Calculated properties

LAK on r²SCAN geometries gives an In atom (neighbours O at 2.07, 2.09, 2.11, 2.12 and 2.30 Å; nearest metal Zn at 3.02 Å; 5.78 Å from the defect) at an O vacancy holding one H (charge 0; as H on metal; the missing O was bonded to 1 Ga and 2 Zn; nearest metals Zn at 1.9 Å, Ga at 1.9 Å, Zn at 2.2 Å, Ga at 2.8 Å and Zn at 2.9 Å) in glassy InGaZnO4 (remark: not checked against measurements; a learned potential made the glass; the structure isn't a minimum in HSE06; the isotropic part lacks core polarization; this form is never the stable one in HSE06) an isotropic ¹¹⁵In hyperfine coupling of 34.5 MHz, a principal ¹¹⁵In hyperfine value (smallest in size) of 30.7 MHz, a principal ¹¹⁵In hyperfine value (middle in size) of 31.3 MHz and a principal ¹¹⁵In hyperfine value (largest in size) of 41.3 MHz.